First-principles data

Crystal; Symmetry; Case; Method; Result
Co1 Ni4 Si10; R3̄m, rhombohedral; -1.5% uniaxial strain along [0001]; GFN1-xTB (tight binding); atomic volume 15 Å^3/atom
Zr₂CTl MAX phase; -; -; SevenNet-0 (machine-learned potential); "polycrystalline shear modulus in the Voigt-Reuss-Hill approximation 39.12 GPa; VRH-averaged elastic modulus E 104.2 GPa; second-order elastic constant C11 163.4 GPa; second-order elastic constant C12 71.29 GPa; second-order elastic constant C13 78.27 GPa; second-order elastic constant C33 145.8 GPa"
hexagonal close-packed Sn; -; at 3 GPa; DFT-PBE; softest optical mode frequency at q = 0 (negative if unstable) 34.04 cm⁻¹
Bi2 S6 Ti1; Fdd2, orthorhombic; -; DFT-PBE; ΔE_f -0.4 eV atom⁻¹
Cu2In3Sn; Amm2; at 4.5 GPa; DFT-PBEsol; atomic volume 19 Å^3/atom
Hf1 Pt1 S4; P2/m, monoclinic; -3.6% biaxial strain in the (100) plane, other dimensions held; PBE0@PBE; calculated band gap 1.6 eV
CaC2-I; I4/mmm; -; B3PW91; calculated smallest valence-to-conduction band gap at the same k-point 4.166 eV
Mg4 S2 Te3 Zn1; R3m, rhombohedral; -; PET-OMat-S (machine-learned potential); ΔE_f -1.0 eV atom⁻¹